DFT results

* CdPb2S3 (Immm), -1.6% biaxial strain in the (001) plane: evGW0@r2SCAN calculated energy band gap 1.05 eV